First-principles data

Formula, Space group, expt., Functional, Remark, Result
B6O, R-3m, -, r2SCAN+rVV10//rev-vdW-DF2, not checked against measurements, ΔH_f (from α-boron and O₂ gas) -0.76 eV atom⁻¹
HfCl4, "P2/c, no. 13", formation enthalpy -2.056 eV/atom (298 K), optB88-vdW//rev-vdW-DF2, not checked against measurements; has imaginary modes, ΔH_f -2.08 eV atom⁻¹
HfN, Fm-3m, "formation enthalpy -88.2 kcal/mol, or -1.91 eV/atom (B1, 298 K)", r2SCAN meta-GGA, -, ΔH_f -1.88 eV atom⁻¹
CoBr2, "P-3m1, no. 164", -, optB88-vdW//rev-vdW-DF2, not checked against measurements; open d shells are described poorly without a U, ΔH_f (from solid Co and Br₂ gas) -0.59 eV atom⁻¹
rhombohedral B4C, "R-3m, no. 166", "formation enthalpy -72 kJ/mol (rhombohedral, 298 K)", r2SCAN+rVV10//rev-vdW-DF2, not checked against measurements, ΔH_f -0.05 eV atom⁻¹
V4Zn5, "I4/mmm, no. 139", -, optB88-vdW//rev-vdW-DF2, not checked against measurements, ΔH_f -0.05 eV atom⁻¹
AlB2, "P6/mmm, no. 191", formation enthalpy -16 kcal/mol (298 K), RPBE//rev-vdW-DF2, not checked against measurements, ΔH_f -0.04 eV atom⁻¹
VO3, "C2/m, no. 12", -, RPBE//rev-vdW-DF2, not checked against measurements; has imaginary modes; open d shells are described poorly without a U, ΔH_f -1.86 eV atom⁻¹